Calculated properties

- zinc-blende InAs in F-43m, Sb on In's site, charge +2, no free-carrier scattering, 1e20 defects/cm³: r2SCAN + T-matrix and Boltzmann transport (remark: this method missed its lab check on dopants that give free carriers; the defect's scattering is probably a little low; the host's gap nearly or wholly closes in this functional) kL (T = 200 K) 29.6 W/(m·K), kL (T = 400 K) 14.2 W/(m·K), kL (T = 600 K) 8.91 W/(m·K)
- (101)-oriented α-cristobalite SiO2 with a single-silanol surface concentration of 4.9 × 10¹⁴ cm⁻², C atom (in C5H13OSi; bonded to H, O and 2 C) of the adsorbed product of the step O-SiMe2(NMe2)* + iPrOH → O-SiMe2(OiPr)* + HNMe2 (earlier: SiMe2(NMe2)2 binds at O-H and loses NMe2 as HNMe2), areal coverage of 0.61 per square nanometer: r2SCAN ΔSCF on r2SCAN+rVV10 geometries (remark: not checked against measurements; the product may have lower forms) core-level C 1s binding-energy shift (relative to C bonded to H, O and 2 C in gaseous iPrOH) 0.36 eV, initial-state part of the C 1s shift (relative to C bonded to H, O and 2 C in gaseous iPrOH) 1.24 eV, final-state (screening) part of the C 1s shift (relative to C bonded to H, O and 2 C in gaseous iPrOH) -0.88 eV
- an adlayer of CHC on Si-terminated ZrSi2(021) (axes c < a < b), 0.92 nm² cell: rev-vdW-DF2 (remark: the surface itself rearranges; lies above a mixture of thinner and denser layers in rev-vdW-DF2) electron work function at a surface coverage of 7.6 nm⁻² 4.03 eV, average QTAIM (Bader) charge per adsorbate at 7.6 nm⁻² -1.90 e, electron work function at a surface coverage of 8.7 nm⁻² 3.90 eV, average QTAIM (Bader) charge per adsorbate at 8.7 nm⁻² -1.85 e, electron work function at a surface coverage of 10.9 nm⁻² 3.66 eV, average QTAIM (Bader) charge per adsorbate at 10.9 nm⁻² -1.71 e
- B2 GaRh: RPBE lattice parameter a 3.059 Å; vs observed: a = 3.006 Å (B2)
- hydroxylated m-ZrO2(-111) slab carrying 4.5 bridging OH per nm², reaction MoCl5 → MoCl4* + Cl* at a full inhibitor layer of trimethoxy(propyl)silane (bound by Si(nPr)(OMe)3 + H* → SiC5H13O2* + CH4O; 2.3 per nm²), 1.33 nm² supercell, gas pressure 10 Pa: transition-state theory on rev-vdW-DF2//r2SCAN+rVV10 (remark: not checked against measurements; a higher saddle may lie on the way; a surface atom is drawn up, over an unknown barrier; from a constrained structure, not a true saddle; other bonds change too; with estimated vibrations) decadic logarithm of the reverse reaction rate constant, k in s⁻¹, at 400 °C -4.9
- ZrF4⁻ formation through loss of neutral NH3 in DEA to gaseous ZrF4(NH3): r2SCAN-D4//ωB97X-D3(BJ) (remark: not checked against measurements) reaction threshold energy from thermochemistry at 0 K 0.36 eV
- gaseous SiHI, name: iodosilylene: binary-encounter-Bethe (BEB) theory on Hartree-Fock orbitals with an ωB97M-V threshold (remark: not checked against measurements) σ_max (total electron-impact ionization) 9.65 Å², position of the maximum in the electron ionisation cross-section 52 eV
- Ti adatom on TiSi2(111) (C54 phase, Si-terminated), top atoms shifted to the lowest form found in the cut's own cell, with a the shortest axis and c the longest: PBEsol + transition-state theory with r2SCAN vibrations (remark: the same calculation in r2SCAN missed its lab check on pure metals' adatoms; a lower path may exist; the path runs obliquely to this direction) log10 of the surface-defect hopping diffusivity in cm²/s at 300 °C, transverse to [-110] -17.5, base-10 logarithm of the surface mass-transport coefficient δD in cm³ s⁻¹ across [-110] at 100 °C, stoichiometric material -45.4, base-10 logarithm of the surface mass-transport coefficient δD in cm³ s⁻¹ across [-110] at 300 °C, stoichiometric material -33.0, base-10 logarithm of the surface mass-transport coefficient δD in cm³ s⁻¹ across [-110] at 400 °C, stoichiometric material -29.6